DFT results

1. Bi₂CaSc (No. 166): r²SCAN+rVV10 shortest Sc–Bi bond length 3.00 angstrom, shortest Ca–Bi bond length 3.22 angstrom
2. Ca₃Mg₅O₂₄Si₈ (No. 1): HSE06 hybrid DFT bandgap calculated with spin–orbit coupling (SOC) 6.77 eV
3. AuCHfZr (No. 160): r2SCAN meta-GGA real part of the dielectric function at 633 nm -1.7, imaginary part of the dielectric constant at a wavelength of 633 nm 15
4. Ag₂In₃Y₃ (No. 189): r2SCAN meta-GGA ρλ along the worst axis 27.0 ×10⁻¹⁶ Ω m²
5. AcIMgPb (No. 166): r²SCAN+rVV10 calculated minimum vertical gap between the valence and conduction bands 1.10 eV, bandgap calculated with spin–orbit coupling (SOC) 0.48 eV
6. CaLaAl (R-3m): r2SCAN meta-GGA nearest-neighbour Al–Al distance 2.68 angstrom, shortest La–Al bond length 3.14 angstrom, shortest Ca–Al bond length 3.21 angstrom
7. CdO₁₂S₃Ti (No. 161): r2SCAN meta-GGA formation enthalpy -1.76 eV atom⁻¹
8. La2Y3N4 (C2/m): r2SCAN meta-GGA bulk modulus 99 GPa